Formula  Space group  Case  Method  IP [eV]
LiC2HO2 (010)  P-1, no. 2  9.4 Å thin film  optB88-vdW  6.62
ordered Hf0.5Zr0.5S2  C2/c, no. 15  2D sheet, 1 layer thick  rev-vdW-DF2  6.64
ordered In0.8Al0.2P0.2As0.8 (100)  I-4m2, no. 119  6.3 Å thin film  DFT-HSE06  5.40
CdScCsBr6 (11-20)  P312, no. 149  3.5 Å thin film  DFT-HSE06  7.19
lutetium(III) telluride (010)  Fddd, no. 70  11.9 Å thin film  DFT-PBEsol  5.00
ordered Sn0.25Ge0.75 (001)  Cmcm, no. 63  6.3 Å layer with hydrogen surface passivation  DFT-r2SCAN  4.72
Pb3S2I2  -  (110) slab, thickness t ≈ 12 Å (ordered-cell indices)  SCAN+rVV10  5.56
ordered BiSbS1.5Te1.5  -  2D sheet  HISS  5.85